Compound; Case; Theory; Remark; Result
a-In-Zn-O (cation ratio In:Zn = 2:1); "O atom (neighbours Zn at 1.86 Å (which has 4 O), In at 2.04 Å (5 O), In at 2.13 Å (6 O); 2.33 Å from the defect) at an O vacancy holding two H (charge +1; as two H on metals; the missing O was bonded to 3 In and 1 Zn; nearest metals In at 2.2 Å, In at 2.2 Å, In at 2.5 Å, Zn at 2.6 Å and In at 3.3 Å)"; r2SCAN; "a learned potential made the glass; the structure isn't a minimum in HSE06; this form is never the stable one in HSE06"; "net s spin on the atom (in its PAW sphere) 0.004 electrons; net p spin on the atom (in its PAW sphere) 0.113 electrons"
amorphous Ga-Zn oxide (Ga:Zn = 1:2); "Zn atom (neighbours O at 1.86, 1.96 and 2.13 Å; nearest metal Zn at 2.51 Å; 2.03 Å from the defect) with the most spin in its sphere at an O vacancy (charge +1; the missing O was bonded to 1 Ga and 3 Zn; nearest metals Zn at 2.0 Å, Zn at 2.1 Å, Zn at 2.3 Å, Zn at 3.0 Å and Ga at 3.0 Å)"; r2SCAN; "a learned potential made the glass; this form is never the stable one in HSE06"; "net s spin on the atom (in its PAW sphere) 0.061 electrons; net p spin on the atom (in its PAW sphere) 0.061 electrons; net d spin on the atom (in its PAW sphere) 0.003 electrons"
a-In-Zn-O (cation ratio In:Zn = 1:3); "Zn atom (neighbours O at 1.98, 2.04, 2.09 and 2.35 Å; nearest metal Zn at 2.76 Å; 1.94 Å from the defect) at an O vacancy (charge +1; the missing O was bonded to 1 In and 3 Zn; nearest metals Zn at 1.9 Å, Zn at 1.9 Å, Zn at 2.5 Å, In at 2.6 Å and In at 3.3 Å)"; HSE06 on r²SCAN geometries; "a learned potential made the glass; it may ionize in a larger cell; this form is never the stable one in HSE06"; "net s spin on the atom (in its PAW sphere) 0.048 electrons; net p spin on the atom (in its PAW sphere) 0.032 electrons; net d spin on the atom (in its PAW sphere) 0.003 electrons"
amorphous InGaZnO₄ cooled from the melt at 270 K/ps; "O atom (neighbours Ga at 1.82 Å (which has 3 O), Ga at 1.84 Å (4 O), Zn at 1.99 Å (4 O); 3.02 Å from the defect) at an O vacancy (charge +1; the missing O was bonded to 1 In, 1 Ga and 1 Zn; nearest metals Zn at 1.7 Å, Ga at 2.1 Å, In at 2.5 Å, Ga at 3.2 Å and Ga at 3.5 Å)"; LAK on r²SCAN geometries; "a learned potential made the glass; this form is never the stable one in HSE06"; "net s spin on the atom (in its PAW sphere) 0.003 electrons; net p spin on the atom (in its PAW sphere) 0.057 electrons"
a-In-Ga-O (cation ratio In:Ga = 2:1); "In atom (neighbours O at 2.02, 2.03, 2.11, 2.36 and 2.51 Å; nearest metal Ga at 3.18 Å; 2.6 Å from the defect) at an O vacancy (charge +1; the missing O was bonded to 1 In and 2 Ga; nearest metals Ga at 2.1 Å, Ga at 2.5 Å, In at 2.6 Å, In at 3.3 Å and Ga at 3.3 Å)"; r2SCAN; "a learned potential made the glass; it may ionize in a larger cell; this form is never the stable one in HSE06"; "net s spin on the atom (in its PAW sphere) 0.006 electrons; net p spin on the atom (in its PAW sphere) 0.001 electrons; net d spin on the atom (in its PAW sphere) 0.000 electrons"
a-Ga-Zn-O (cation ratio Ga:Zn = 1:1); "Ga atom (neighbours O at 1.78, 1.84 and 1.87 Å; nearest metal Zn at 2.71 Å; 1.93 Å from the defect) with the most spin in its sphere at an O vacancy holding two H (charge +1; as H2; the missing O was bonded to 2 Ga and 2 Zn; nearest metals Ga at 1.9 Å, Zn at 2.4 Å, Zn at 3.0 Å, Zn at 3.0 Å and Ga at 3.1 Å)"; r2SCAN; "a learned potential made the glass; this form is never the stable one in HSE06"; "net s spin on the atom (in its PAW sphere) 0.068 electrons; net p spin on the atom (in its PAW sphere) 0.078 electrons; net d spin on the atom (in its PAW sphere) 0.014 electrons"
amorphous indium gallium zinc oxide with an atomic ratio of In:Ga:Zn = 1:3:6; "In atom (neighbours O at 2.09, 2.09, 2.20, 2.21, 2.24 and 2.33 Å; nearest metal Ga at 3.07 Å; 4.95 Å from the defect) at an O vacancy (charge +1; the missing O was bonded to 1 Ga and 2 Zn; nearest metals Zn at 1.6 Å, Ga at 1.8 Å, Zn at 2.4 Å, Zn at 2.6 Å and Ga at 2.8 Å)"; LAK on r²SCAN geometries; "a learned potential made the glass; this form is never the stable one in HSE06"; "net s spin on the atom (in its PAW sphere) 0.001 electrons; net p spin on the atom (in its PAW sphere) 0.001 electrons; net d spin on the atom (in its PAW sphere) 0.001 electrons"
amorphous In-Ga-Zn oxide (In:Ga:Zn = 1:3:2); "Zn atom (neighbours O at 1.90, 1.96, 2.02, 2.10 and 2.13 Å; nearest metal Ga at 2.73 Å; 3.67 Å from the defect) at interstitial H (charge 0; as H on metal; nearest metals Zn at 1.6 Å, In at 2.2 Å, Ga at 2.5 Å, Ga at 3.1 Å and Ga at 3.2 Å)"; HSE06 on r²SCAN geometries; "a learned potential made the glass; the structure isn't a minimum in HSE06; this form is never the stable one in HSE06"; "net s spin on the atom (in its PAW sphere) -0.010 electrons; net p spin on the atom (in its PAW sphere) -0.001 electrons; net d spin on the atom (in its PAW sphere) 0.058 electrons"
amorphous In-Ga-Zn oxide (In:Ga:Zn = 1:1:2); "H atom (neighbours Zn at 1.78 Å (which has 5 O); nearest O at 2.14 and 2.38 Å) with the most spin in its sphere at interstitial H (charge 0; as H on metal; nearest metals Zn at 1.8 Å, Ga at 2.7 Å, Zn at 2.9 Å, In at 2.9 Å and In at 3.2 Å)"; r2SCAN; "a learned potential made the glass; the structure isn't a minimum in HSE06; this form is never the stable one in HSE06"; net s spin on the atom (in its PAW sphere) 0.279 electrons
amorphous indium gallium zinc oxide with an atomic ratio of In:Ga:Zn = 1:4:1; "In atom (neighbours O at 2.01, 2.04, 2.16, 2.17 and 2.38 Å; nearest metal Ga at 3.00 Å; 2.17 Å from the defect) at an O vacancy (charge +1; the missing O was bonded to 1 In and 2 Ga; nearest metals Ga at 1.8 Å, Ga at 1.9 Å, In at 2.2 Å, Ga at 3.0 Å and Ga at 3.2 Å)"; LAK on r²SCAN geometries; "a learned potential made the glass; this form is never the stable one in HSE06"; "net s spin on the atom (in its PAW sphere) 0.003 electrons; net p spin on the atom (in its PAW sphere) 0.002 electrons; net d spin on the atom (in its PAW sphere) 0.004 electrons"
a-Ga-Zn-O (cation ratio Ga:Zn = 2:1); "Ga atom (neighbours O at 1.82, 1.85, 1.86 and 1.89 Å; nearest metal Ga at 3.03 Å; 4.31 Å from the defect) at an O vacancy (charge +1; the missing O was bonded to 2 Ga and 1 Zn; nearest metals Zn at 1.6 Å, Ga at 1.7 Å, Ga at 3.1 Å, Ga at 3.3 Å and Ga at 3.3 Å)"; LAK on r²SCAN geometries; "a learned potential made the glass; this form is never the stable one in HSE06"; "net s spin on the atom (in its PAW sphere) 0.006 electrons; net p spin on the atom (in its PAW sphere) 0.005 electrons; net d spin on the atom (in its PAW sphere) 0.001 electrons"
amorphous indium gallium zinc oxide with an atomic ratio of In:Ga:Zn = 4:2:3; "In atom (neighbours O at 2.11, 2.16, 2.18 and 2.28 Å; nearest metal In at 3.16 Å; 3.2 Å from the defect) with the most spin in its sphere at an O vacancy (charge +1; the missing O was bonded to 2 In and 2 Zn; nearest metals In at 2.0 Å, Zn at 2.2 Å, Zn at 2.6 Å, In at 3.2 Å and In at 3.5 Å)"; r2SCAN; "a learned potential made the glass; it may ionize in a larger cell; this form is never the stable one in HSE06"; "net s spin on the atom (in its PAW sphere) 0.114 electrons; net p spin on the atom (in its PAW sphere) 0.033 electrons; net d spin on the atom (in its PAW sphere) 0.003 electrons"
amorphous indium gallium zinc oxide with an atomic ratio of In:Ga:Zn = 3:1:2; "O atom (neighbours Ga at 1.80 Å (which has 3 O), Zn at 1.98 Å (4 O), In at 2.13 Å (6 O); 2.23 Å from the defect) at an O vacancy (charge +1; the missing O was bonded to 2 In and 1 Ga; nearest metals Ga at 1.7 Å, In at 2.2 Å, In at 2.4 Å, Ga at 3.2 Å and Zn at 3.4 Å)"; HSE06 on r²SCAN geometries; "a learned potential made the glass; it may ionize in a larger cell; this form is never the stable one in HSE06"; "net s spin on the atom (in its PAW sphere) 0.005 electrons; net p spin on the atom (in its PAW sphere) 0.052 electrons"
amorphous Ga-Zn oxide (Ga:Zn = 1:5); "Zn atom (neighbours O at 1.94, 1.96 and 1.98 Å; H at 1.72 and 1.82 Å; nearest metal Ga at 3.05 Å; 1.72 Å from the defect) at an O vacancy holding two H (charge +1; as two H on metals; the missing O was bonded to 2 Ga and 1 Zn; nearest metals Ga at 1.7 Å, Zn at 1.8 Å, Ga at 2.9 Å, Zn at 3.5 Å and Zn at 3.5 Å)"; HSE06 on r²SCAN geometries; "a learned potential made the glass; this form is never the stable one in HSE06"; "net s spin on the atom (in its PAW sphere) -0.015 electrons; net p spin on the atom (in its PAW sphere) -0.003 electrons; net d spin on the atom (in its PAW sphere) 0.084 electrons"
amorphous Ga2O3; "O atom (neighbours Ga at 1.90 Å (which has 4 O), Ga at 1.91 Å (5 O), Ga at 1.95 Å (4 O); 2.4 Å from the defect) at interstitial H (charge 0; as H on metal; nearest metals Ga at 1.8 Å, Ga at 1.9 Å, Ga at 2.4 Å, Ga at 2.9 Å and Ga at 3.0 Å)"; r2SCAN; "a learned potential made the glass; the structure isn't a minimum in HSE06; this form is never the stable one in HSE06"; "net s spin on the atom (in its PAW sphere) 0.007 electrons; net p spin on the atom (in its PAW sphere) 0.063 electrons"
a-Ga-Zn-O (cation ratio Ga:Zn = 5:1); "Ga atom (neighbours O at 1.86, 1.88 and 1.88 Å; H at 1.71 Å; nearest metal Ga at 2.74 Å; 1.57 Å from the defect) at an O vacancy holding one H (charge 0; as H on metal; the missing O was bonded to 3 Ga; nearest metals Ga at 1.6 Å, Ga at 1.8 Å, Ga at 2.0 Å, Ga at 3.5 Å and Ga at 3.5 Å)"; LAK on r²SCAN geometries; "a learned potential made the glass; the structure isn't a minimum in HSE06; this form is never the stable one in HSE06"; "net s spin on the atom (in its PAW sphere) 0.017 electrons; net p spin on the atom (in its PAW sphere) 0.037 electrons; net d spin on the atom (in its PAW sphere) 0.024 electrons"